ωB97M-V/C-PCM//B3LYP-D4 run on Sn-O bond scission by aqueous HF2⁻ in Sn(OH)3-OSi(OH)3 (a model cluster for Sn silicate), with 3 more explicit water molecules and 1 mol dm⁻³ etchant, entering group attaches to the metal first, not the most favourable route found (remark: this method missed its lab check; the metal has fewer neighbors than in many solids, so may react far more easily than its film; the metal may hold too few waters; ωB97M-V's barriers on metals are below measured ones; forms with a further bridge, which can be much lower, were left out) finished: Gibbs energy of activation at 25 °C taken as the largest increase from the reactants or any preceding minimum = 51.3 kJ/mol
PBE0-D3(BJ)/SMD//B3LYP-D4 run on the aqueous cleavage of the Si-O bond of SiF3-OSiH3 (a cluster model of SiO2) by water, 4 further explicit waters, in pure water, an alternative to the lowest path found, associative path (remark: this method missed its lab check) finished: Gibbs energy of activation at 25 °C taken as the largest increase from the reactants or any preceding minimum = 35.6 kJ/mol
r²SCAN-D4/SMD//B3LYP-D4 run on Sc silicate Sc-O scission by H2O2(aq) (cluster model Sc(OH)2(H2O)-OSi(OH)3, no O-O scission), 3 additional explicit water molecules, 1 M etchant, pathway in which the metal first binds the incoming group (remark: this method missed its lab check; the metal has fewer neighbors than in many solids, so may react far more easily than its film; the metal may hold too few waters; ωB97M-V's barriers on metals are below measured ones; forms with a further bridge, which can be much lower, were left out) finished: ΔG‡(25 °C, largest rise from reactants or any earlier minimum, incl. off-path) = 48.2 kJ/mol, log10 of the reaction rate per bond in 1/s from the Eyring equation at 25 °C with 1 M etchant = 4.4
ωB97M-V/C-PCM//B3LYP-D4 run on neutral hydrolysis in water of the Si–C linkage in SiF3–CH2F (cluster model of a low-k film as made or after plasma exposure), associative route in pure H₂O, 3 explicit waters in addition to the reactants (remark: this method missed its lab check) finished: Gibbs energy of activation at 25 °C taken as the largest increase from the reactants or any preceding minimum = 139.0 kJ/mol, log10(k_Eyring/s⁻¹) per bond at 25 °C in pure water = -11.6
r²SCAN-D4/SMD//B3LYP-D4 run on Si–Si bond scission in Si(SiH3)2F-SiH3 (Si cluster model) by aqueous F⁻ in the presence of NH4⁺, with 3 extra water molecules treated explicitly, 1 mol L⁻¹ preassembled etchant, via an associative pathway (remark: this method missed its lab check; B3LYP-D4 and ωB97M-V disagree, so the saddle may be misplaced) finished: Gibbs energy of activation at 25 °C taken as the largest increase from the reactants or any preceding minimum = 81.2 kJ/mol, log10(k_Eyring/s⁻¹) per bond at 25 °C with 1 mol/L pre-associated etchant = -1.4
ωB97M-V/C-PCM//B3LYP-D4 run on H3PO4-assisted hydrolysis of the Si–O bond in the SiO2 cluster model SiF3-OSi(OH)2F in aqueous solution, associative pathway, 3 additional explicit waters, etchant concentration 1 mol/L (remark: this method missed its lab check; rough, as its top isn't a saddle) finished: ΔG‡(25 °C, largest rise from reactants or any earlier minimum, incl. off-path) = 51.6 kJ/mol
ωB97M-V/SMD//B3LYP-D4 run on wet-chemical oxidation of the Si-Si bond in the native-oxide-on-silicon model cluster SiH(OSiH3)2-SiH3 by aqueous H2O2 containing HF, 3 additional explicit water molecules, 1 M preassociated etchant, single-step oxidation (remark: this method missed its lab check) finished: Gibbs energy of activation at 25 °C taken as the largest increase from the reactants or any preceding minimum = 108.5 kJ/mol, log10(k_Eyring/s⁻¹) per bond at 25 °C with 1 mol/L pre-associated etchant = -6.2
ωB97M-V/SMD//B3LYP-D4 run on the aqueous cleavage of the In-O bond of In(OH)2(H2O)-OIn(OH)2(H2O) (a cluster model of In2O3) by H2SO4, 3 further explicit waters, etchant at 1 mol/L, its parts already together, a path on which the metal first binds the new group (remark: this method missed its lab check; the metal has fewer neighbors than in many solids, so may react far more easily than its film; the metal may hold too few waters; ωB97M-V's barriers on metals are below measured ones; forms with a further bridge, which can be much lower, were left out) finished: Gibbs energy of activation at 25 °C taken as the largest increase from the reactants or any preceding minimum = 53.0 kJ/mol, log10(k_Eyring/s⁻¹) per bond at 25 °C with 1 mol/L pre-associated etchant = 3.5